crystal	symmetry	case	theory	remark	result	observed
BiMn	P63/mmc	-	DFT (LDA)	-	net magnetization 1.68 μ_B/atom	saturation moment per atom = 1.98 μB (0 K)
YSc4N5	C2/m	(110) surface, 9.1 Å film	DFT-PBE	doubtful: it includes the strain energy of another functional's geometry	surface energy 2.39 J m⁻²	-